Simulation summary

crystal  space group  case  method  average volume per atom [Å3/atom]
ordered Zr0.5Ti0.5Co3Al2  I4/mmm, No. 139  -  DFT-PBEsol  12.3
GaCuNi  Amm2, No. 38  -  rVV10  14.8
YNi4Si  Cmmm  -  PET-OMat-S (machine-learned potential)  13.6
ordered PbS0.2Se0.6Te0.2  I4mm, No. 107  -1.5% axial strain in the [001] direction  DFT-HSE06  29.9
MgAu2SiSSe3  Cm  -  SCAN+rVV10  22.9
RuTiTe  F-43m, No. 216  -  DFT-r2SCAN  18.9
Ti4ZnCoN2  Amm2  +1.2% biaxial strain in the (010) plane  DFT-HSE06  12.1
ordered In0.75Ga0.25P0.75Sb0.25  Pm, No. 6  -  DFT-r2SCAN  26.5
InAuZr  F-43m, No. 216  (111)-plane biaxial strain: -2.25%  DFT-PBEsol  21.4
chalcopyrite SnZnP2  -  P = 2 GPa  DFT-r2SCAN  22.0
CuPt2Mg3  Cmmm, No. 65  -  DFT-PBEsol  15.3
AlIn4N2P3  R3m, No. 160  -  DFT-HSE06  20.2